Computed values

At the r2SCAN-L level, LaPdAlGa (Amm2, no. 38) (superlattice with a 1 + 1 repeat) shows a density of electronic states g(E) within roughly 0.4 eV on either side of the Fermi level of 0.693 states/eV per atom.
At the r2SCAN+D3(BJ) level, NbSeS (R3m, no. 160) (superlattice with a 4 + 4 repeat) shows a density of electronic states g(E) within roughly 0.4 eV on either side of the Fermi level of 0.704 states/eV per atom, a G_VRH of 28.31 GPa, an E_Hill of 71.47 GPa, an elastic tensor component C11 of 170.5 GPa, an elastic tensor component C12 of 60.36 GPa and an elastic tensor component C13 of 9.05 GPa.
At the MVS level, MAX-phase Ti2GaC shows a density of electronic states g(E) within roughly 0.4 eV on either side of the Fermi level of 0.351 states/eV per atom.
According to HSE06, ordered GeAs0.5P0.5 (Amm2, no. 38) (superlattice with a 3 + 3 repeat) (remark: doubtful: the k-mesh, or the interpolation on it, may be too coarse) has a density of electronic states g(E) within roughly 0.4 eV on either side of the Fermi level of 0.179 states/eV per atom.
According to PBEsol, VRuNiPt (Pmmm) has a density of electronic states g(E) within roughly 0.4 eV on either side of the Fermi level of 0.968 states/eV per atom.
At the PBEsol level, NbVC2 (Pmmn, no. 59) (superlattice with a 2 + 2 repeat) shows a density of electronic states g(E) within roughly 0.4 eV on either side of the Fermi level of 0.477 states/eV per atom, a G_VRH of 212.3 GPa, an E_Hill of 520.7 GPa, a ν (Hill average) of 0.226, a longitudinal wave velocity of the polycrystalline aggregate of 9.253 km/s and a transverse sound velocity vt of the polycrystalline aggregate of 5.504 km/s.
According to PBEsol, CuSiAsTe (R3m) has a density of electronic states g(E) within roughly 0.4 eV on either side of the Fermi level of 0.303 states/eV per atom.
According to PBEsol, TiCo2CuAlGa (Pmm2, no. 25) (superlattice with a 1 + 1 repeat) has a density of electronic states g(E) within roughly 0.4 eV on either side of the Fermi level of 0.580 states/eV per atom.
According to PBEsol, Y6HfTiO2 (P4/mmm, no. 123) (superlattice with a 1 + 1 repeat) has a density of electronic states g(E) within roughly 0.4 eV on either side of the Fermi level of 1.161 states/eV per atom.
At the HSE06 level, MoNi3Cu2Pd2 (Pm) (2 + 2 superlattice) shows a density of electronic states g(E) within roughly 0.4 eV on either side of the Fermi level of 0.541 states/eV per atom.
According to r2SCAN, HfTiCu3 (P2_1/m, no. 11) (superlattice with a 2 + 2 repeat) has a density of electronic states g(E) within roughly 0.4 eV on either side of the Fermi level of 0.412 states/eV per atom, a spin polarisation in the vicinity of the Fermi level of 5.57 % and a maximum local spin moment of 0.408 μ_B.
At the PBEsol level, MoB (I4_1/amd, no. 141) shows a density of electronic states g(E) within roughly 0.4 eV on either side of the Fermi level of 0.350 states/eV per atom.
According to HSE06, Cr2P (Fm-3m, no. 225) has a density of electronic states g(E) within roughly 0.4 eV on either side of the Fermi level of 0.342 states/eV per atom, a spin polarisation in the vicinity of the Fermi level of -39.13 % and a maximum local spin moment of 2.999 μ_B.
According to vdW-DF-cx, VAu2 (Immm) has a density of electronic states g(E) within roughly 0.4 eV on either side of the Fermi level of 1.017 states/eV per atom, a spin polarisation in the vicinity of the Fermi level of 65.96 % and a maximum local spin moment of 1.600 μ_B.
At the AM05 level, SrLaCo (Cmcm, no. 63) shows a density of electronic states g(E) within roughly 0.4 eV on either side of the Fermi level of 1.365 states/eV per atom.
At the PBEsol level, VSn (P6/mmm) shows a density of electronic states g(E) within roughly 0.4 eV on either side of the Fermi level of 0.773 states/eV per atom.
At the LDA level, Co4Al4GaGe (P-3m1) (1 + 1 superlattice) shows a density of electronic states g(E) within roughly 0.4 eV on either side of the Fermi level of 0.687 states/eV per atom.
According to PBEsol, NiRuAl3 (Cmmm) (1 + 1 superlattice) has a density of electronic states g(E) within roughly 0.4 eV on either side of the Fermi level of 0.453 states/eV per atom.
According to SOGGA, SrMgCoGa2 (P4/mmm, no. 123) has a density of electronic states g(E) within roughly 0.4 eV on either side of the Fermi level of 0.585 states/eV per atom and a spin polarisation in the vicinity of the Fermi level of 0.75 %.
At the LDA level, SnSb (Pmma, no. 51) (superlattice with a 1 + 1 repeat) shows a density of electronic states g(E) within roughly 0.4 eV on either side of the Fermi level of 0.453 states/eV per atom.
At the SOGGA level, La2Pd2Ag (Cmmm, no. 65) shows a density of electronic states g(E) within roughly 0.4 eV on either side of the Fermi level of 0.732 states/eV per atom.
At the v2-sregTM level, Sc4InGaS2 (P-3m1, no. 164) (superlattice with a 2 + 2 repeat) shows a density of electronic states g(E) within roughly 0.4 eV on either side of the Fermi level of 0.539 states/eV per atom.
At the rMS-RPBEl level, Pt3Rh3Mg4In2 (P4/mmm, no. 123) (superlattice with a 1 + 1 repeat) (remark: doubtful) shows a density of electronic states g(E) within roughly 0.4 eV on either side of the Fermi level of 0.259 states/eV per atom.
According to TASK, MnWP2 (P6_3/mmc, no. 194) has a density of electronic states g(E) within roughly 0.4 eV on either side of the Fermi level of 0.382 states/eV per atom, a spin polarisation in the vicinity of the Fermi level of -31.92 % and a maximum local spin moment of 2.706 μ_B.
At the PBEsol level, Ir4Co3Ni3 (P4/mmm, no. 123) (superlattice with a 1 + 1 repeat) (remark: doubtful) shows a density of electronic states g(E) within roughly 0.4 eV on either side of the Fermi level of 1.429 states/eV per atom, a spin polarisation in the vicinity of the Fermi level of -13.75 % and a maximum local spin moment of 1.490 μ_B.
At the WC level, Ta3Te (Pm-3n, no. 223) shows a density of electronic states g(E) within roughly 0.4 eV on either side of the Fermi level of 0.520 states/eV per atom.
According to PBEsol, Ba2La4FeCo (R3m, no. 160) (superlattice with a 1 + 1 repeat) has a density of electronic states g(E) within roughly 0.4 eV on either side of the Fermi level of 1.127 states/eV per atom.
According to EV93, Ba2Cu2BiAs (P-3m1) (2 + 2 superlattice) has a density of electronic states g(E) within roughly 0.4 eV on either side of the Fermi level of 0.247 states/eV per atom.
At the PBEsol level, Ta3Zn (Pm-3n) shows a density of electronic states g(E) within roughly 0.4 eV on either side of the Fermi level of 1.214 states/eV per atom.
At the TM level, SrCaRh2O2 (P-4m2, no. 115) (superlattice with a 1 + 1 repeat) shows a density of electronic states g(E) within roughly 0.4 eV on either side of the Fermi level of 0.732 states/eV per atom.
At the rev-vdW-DF2 level, MnSeS (P-3m1, no. 164) (superlattice with a 2 + 2 repeat) shows a density of electronic states g(E) within roughly 0.4 eV on either side of the Fermi level of 0.540 states/eV per atom, a spin polarisation in the vicinity of the Fermi level of -30.31 % and a maximum local spin moment of 2.648 μ_B.
At the r2SCAN+rVV10 level, TaMoVCrC2 (Pm, no. 6) (superlattice with a 1 + 1 repeat) shows a density of electronic states g(E) within roughly 0.4 eV on either side of the Fermi level of 0.627 states/eV per atom.